First-principles data

Sr2YGaTe5 (100) surface (space group Cmc21, no. 36), top layer half a plane of Sr2YGaTe5, then Sr2YGaTe5, from the bulk band edges by r2SCAN+rVV10 => electron affinity 3.99 eV
HgCd2O3 (01-12) surface (space group R-3m, no. 166), top layer Cd, then O, from the bulk band edges by hybrid DFT (HSE06) => electron affinity 4.09 eV
Ba3AlAs3 (space group Cmce), (001) surface, ending in Ba over 2 Ba, from the bulk band edges by hybrid DFT (HSE06) => electron affinity 1.90 eV
AgSnVO5 (11-2) surface (space group C2/c, no. 15), top layer O, then O and AgVO, from the bulk band edges by DFT (r2SCAN) => electron affinity 5.84 eV
YRhO3 (010) surface (space group Pnma, no. 62), top layer half a plane of Rh, then O, from the bulk band edges by DFT (r2SCAN) => electron affinity 4.82 eV
hexagonal La2O3 (space group P-3m1), (10-10) surface, ending in half a plane of O over LaO, from the bulk band edges by DFT (r2SCAN) => electron affinity 0.58 eV; vs experiment: La2O3 (P-3m1): electron affinity 1.9 eV
Sr3Nb2O8 (01-15) surface (space group R-3m, no. 166), top layer O, then 2 O, from the bulk band edges by DFT (r2SCAN) => electron affinity 1.74 eV
alpha-gallium oxide (01-12) surface (space group R-3c, no. 167), top layer O, then Ga, from the bulk band edges by DFT (r2SCAN) => electron affinity 3.70 eV; vs experiment: Ga2O3 (C2/m): electron affinity 4 eV
MgSnAsP (010) surface (space group Cc, no. 9), top layer Mg, then SnAsP, from the bulk band edges by hybrid DFT (HSE06) => electron affinity 3.93 eV
BaGe7P12 (10-11) surface (space group R-3, no. 148), top layer half a plane of Ba, then Ge, from the bulk band edges by hybrid DFT (HSE06) => electron affinity 3.10 eV
Be(H2PO2)2 (space group P41212), (001) surface, ending in H over P, from the bulk band edges by r2SCAN+rVV10 => electron affinity 0.11 eV
LaAg(SeO4)2 (01-1) surface (space group P-1, no. 2), top layer O, then half a plane of O, LaSe and O, from the bulk band edges by DFT (r2SCAN) => electron affinity 3.72 eV
In7AlAs8 (100) surface (space group F-43m, no. 216), top layer half a plane of In, then 4 As, from the bulk band edges by r2SCAN+rVV10 => electron affinity 4.39 eV
Mg3Ga2S6 (11-20) surface (space group R3, no. 146), top layer Ga2S3, then S, from the bulk band edges by DFT (r2SCAN) => electron affinity 4.02 eV
RuIn3 (space group P42/mnm), (100) surface, ending in 2 In over RuIn2, from the bulk band edges by hybrid DFT (HSE06) => electron affinity 3.94 eV
ThNiSn (110) surface (space group F-43m, no. 216), top layer ThNiSn, then ThNiSn, from the bulk band edges by hybrid DFT (HSE06) => electron affinity 3.33 eV
MgNiO2 (space group I41/amd), (001) surface, ending in MgNiO2 over MgNiO2, from the bulk band edges by r2SCAN+U => electron affinity 1.31 eV
ZrAuIn (311) surface (space group F-43m, no. 216), top layer Au, then Zr, from the bulk band edges by DFT (r2SCAN) => electron affinity 3.44 eV
NaY(PO4)F (001) surface (space group C2/m, no. 12), top layer half a plane of Na2O2, then PO, from the bulk band edges by hybrid DFT (HSE06) => electron affinity 0.27 eV
double perovskite Ba2YSbO6 (space group Fm-3m), (110) surface, ending in 2 O over Ba2YSbO2, from the bulk band edges by DFT (r2SCAN) => electron affinity 1.26 eV
C24H28Nd2O26 (space group P-1), (110) surface, ending in O (out of 4 O) over 3 H (out of CH4O), CHO (out of CH4O), 3 O (out of 4 O) and H, from the bulk band edges by hybrid DFT (HSE06) (remark: 4f levels left out) => electron affinity 2.81 eV
Be2GeSiN4 (110) surface (space group I-4, no. 82), top layer BeSiN2, then BeGeN2, from the bulk band edges by DFT (r2SCAN) => electron affinity 2.89 eV
Ba3Zr2S7 (100) surface (space group I4/mmm, no. 139), top layer Ba3Zr2S7, then Ba3Zr2S7, from the bulk band edges by hybrid DFT (HSE06) => electron affinity 4.03 eV
Ba2In5P5 (001) surface (space group Pnma, no. 62), top layer P, then In, from the bulk band edges by hybrid DFT (HSE06) => electron affinity 3.86 eV
Sr3YCoO6 (01-12) surface (space group R-3c, no. 167), top layer half a plane of Co, then O, from the bulk band edges by hybrid DFT (HSE06) => electron affinity 0.94 eV
Sc2(HPO3)3 (space group P63/m), (11-22) surface, ending in H (out of H2O2) over O, O (out of PO), HO (out of HPO), Sc2PO, O, P (out of HPO), P (out of PO), HO2 (out of H2O2) and 2 O, from the bulk band edges by hybrid DFT (HSE06) => electron affinity 1.38 eV
AgGaSeS (010) surface (space group Cc, no. 9), top layer AgSe, then Ga, from the bulk band edges by DFT (r2SCAN) => electron affinity 4.61 eV
tin(IV) fluoride (100) surface (space group I41/amd, no. 141), top layer F, then SnF2, from the bulk band edges by DFT (r2SCAN) => electron affinity 7.31 eV
TlHgAsS3 (001) surface (space group Cmce, no. 64), top layer Tl, then AsS2, from the bulk band edges by hybrid DFT (HSE06) => electron affinity 2.92 eV
La4Bi2S9 (001) surface (space group Pnma, no. 62), top layer S, then Bi, from the bulk band edges by hybrid DFT (HSE06) => electron affinity 3.59 eV
Ba2SrIrO6 (11-1) surface (space group C2/m, no. 12), top layer O, then 2 Ba, from the bulk band edges by DFT (r2SCAN) => electron affinity 2.99 eV
MgCdZn2O4 (space group I-42m), (110) surface, ending in MgCdO2 over O, from the bulk band edges by DFT (r2SCAN) => electron affinity 4.01 eV